First-principles data

Pm-3m ZrRu(110) on P213 ZrOS(110) / r²SCAN+rVV10 / minimum atom–atom distance between film and substrate: 2.32 Å / interfacial dipole shift: 0.16 eV
W3Sr on amorphous SiO2 / DFT (r2SCAN) (remark: a learned potential made the glass) / effective work function (EWF): 3.086 eV / vacuum work function of the electrode cleaved from the insulator: 2.403 eV
largely disordered Hf3Au on amorphous Al2O3 with 7 O/nm² between them / r²SCAN with HSE06 band edges (remark: a learned potential made the glass; doubtful) / ΦBp: 4.815 eV
PbS(111) (Fm-3m)/Ca2AsI(0001) (R-3m) / r²SCAN+rVV10 with HSE06 band edges / valence band discontinuity ΔEv (positive if higher in PbS): 0.19 eV
HfO2–crystalline Mo3HfC4 interface, with 4.5 O/nm² at the interface / DFT (r2SCAN) (remark: a learned potential made the glass) / vacuum work function of the electrode cleaved from the insulator: 5.310 eV
In(101) deposited on rock salt-structured LiCl(001) / r²SCAN+rVV10 with HSE06 band edges / ΦBn: 3.72 eV
crystalline Nb3TiC4 on amorphous HfO2 / r²SCAN with HSE06 band edges (remark: a learned potential made the glass; doubtful) / ΦBp: 3.908 eV
SiGe(110) (F-43m)/YScO3(100) (Pnma) / r²SCAN+rVV10 with HSE06 band edges / valence band discontinuity ΔEv (positive if higher in SiGe): 3.84 eV / conduction band discontinuity ΔEc (positive if higher in SiGe): -1.45 eV
HfSiO4–crystalline MoAlN2 interface, with 4.5 O/nm² at the interface / r²SCAN with HSE06 band edges (remark: a learned potential made the glass; doubtful) / ΦBp: 3.446 eV
ZnSnAs2(110) (I-42d) contacted by LiTl(110) (Pm-3m) / r²SCAN+rVV10 with HSE06 band edges (remark: this method failed a lab check: a barrier's change between two metals on one substrate) / ΦBn: 0.10 eV / ΦBp: 0.54 eV
I-42d CdSnP2(100) on F-43m InP(100), fit 2 / r²SCAN+rVV10 with dielectric-dependent hybrid r²SCAN band edges (remark: not checked against measurements) / valence band discontinuity ΔEv (positive if higher in CdSnP2): 0.09 eV / conduction band discontinuity ΔEc (positive if higher in CdSnP2): -0.16 eV
NiF2(101) (P42/mnm)/PbSb2O6(11-20) (P-31m) / r²SCAN+rVV10 with HSE06 band edges / valence band discontinuity ΔEv (positive if higher in NiF2): -0.92 eV / conduction band discontinuity ΔEc (positive if higher in NiF2): 1.86 eV
InGaO3(0001) (P63/mmc)/Ba3Nb2O8(0001) (R-3m) / r²SCAN+rVV10 with HSE06 band edges / valence band discontinuity ΔEv (positive if higher in InGaO3): 0.38 eV / conduction band discontinuity ΔEc (positive if higher in InGaO3): -2.52 eV
Fdd2 TiP2S6(110) on Fm-3m SrPo(100) / r²SCAN+rVV10 with HSE06 band edges / valence band discontinuity ΔEv (positive if higher in TiP2S6): -2.34 eV / conduction band discontinuity ΔEc (positive if higher in TiP2S6): -1.51 eV
R-3m HgIn(10-14) on I41/amd ZrSiO4(110) / r²SCAN+rVV10 with HSE06 band edges (remark: this method failed a lab check: a barrier's change between two metals on one substrate) / ΦBn: 1.55 eV / ΦBp: 4.94 eV
SrHfO3–KNbO3 heterointerface grown on Sr0.5Pb0.5HfO3(001) / a dielectric-dependent hybrid+SOC (remark: this method failed a lab check: barrier for electrons) / conduction band discontinuity ΔEc (positive if higher in KNbO3): -2.986 eV
HfO2–crystalline HfNbN2 interface, with 4.5 O/nm² at the interface / r²SCAN with HSE06 band edges (remark: a learned potential made the glass; doubtful) / ΦBp: 3.445 eV
AlInP2(100) (P-4m2) [zincblende (110)]/Sm2O2S(0001) (P-3m1) / r²SCAN+rVV10 / work of separation W_sep: 1.00 J/m2 / minimum atom–atom distance between film and substrate: 1.77 Å / interfacial dipole shift: 1.90 eV
film of TiSi2 on Si(001), with segregated Be / r²SCAN with HSE06 band edges (remark: this method failed its lab check) / ΦBn: 0.53 eV / ΦBp: 0.59 eV
NbGe2(10-10) (P6222)/Ga2AsP(100) (P-4m2) [zincblende (110)] / r²SCAN+rVV10 (remark: this method failed a lab check: work of separation) / work of separation W_sep: 1.49 J/m2
MnAl(001) (P4/mmm)/CdS(100) (F-43m) / r²SCAN+rVV10 / minimum atom–atom distance between film and substrate: 2.27 Å / interfacial dipole shift: -0.91 eV
InGaN2(100) (Pmc21) [wurtzite (11-20)]/InN(10-10) (P63mc) / r²SCAN+rVV10 with HSE06 band edges / valence band discontinuity ΔEv (positive if higher in InGaN2): 0.23 eV / conduction band discontinuity ΔEc (positive if higher in InGaN2): 1.14 eV
LaOCl(001) (P4/nmm)/WC(10-10) (P-6m2) / r²SCAN+rVV10 (remark: an idealized interface; this method failed its lab check) / inverse interface capacitance 1/Ci (ions frozen): 5.7 m²/F / interface contribution to EOT (frozen ions): 2.0 Å
CoPt(001) (P4/mmm)/SrRuO3(010) (Pnma) / r²SCAN+rVV10 / work of separation W_sep: 4.05 J/m2 / minimum atom–atom distance between film and substrate: 1.86 Å / ΔΦ (CoPt relative to SrRuO3): -0.39 eV